formula  functional  remark  result
the reaction RuCl2* → RuCl* + Cl* on Al/Ru-terminated RuAl(110)  harmonic transition-state theory on rev-vdW-DF2  this method missed its lab check on barriers; the barrier may be too low, as DFT didn't follow the whole path  log10 k_fwd (s⁻¹) at 200 °C 8.0; log10 k_fwd (s⁻¹) at 300 °C 8.8; log10 k_fwd (s⁻¹) at 400 °C 9.3; log10 of the site-normalized backward rate constant in s⁻¹ at unit coverages, 300 °C 6.0
single Pd_Si defect in the first atomic layer of Co/Si-terminated CoSi(100)  RPBE on rescaled rev-vdW-DF2 geometries  the same calculation in rev-vdW-DF2 missed its lab check on pure metals; the clean slab may be magnetic  substitutional energy of Pd at the Si site (μ_Pd and μ_Si from the pure solids) 1.31 eV